First-principles data

Within HSE06 ΔSCF on r2SCAN+rVV10 geometries, a surface Si atom (bonded to 3 Si, and to Ni of the adsorbate; level with the adsorbate-free surface's top heavy atom) beside the adsorbed product of the step Si-H* + Ni(iPr-amd)2 → Si-Ni(iPr-amd)* + HiPr-amd (iPr-amd = N,N'-diisopropylacetamidinato) on Si(100)-(2×1), with one H on each dimer atom (coverage 0.85 per nm²) (remark: its lab check passed, but had no case like this; the product may have lower forms) is found to have a core-level Si 2p3/2 binding energy (from the vacuum level of the adsorbate-free surface, calibrated to one measured line) of 103.45 eV and a core-level Si 2p3/2 binding-energy shift (relative to the substrate's own line) of -0.46 eV.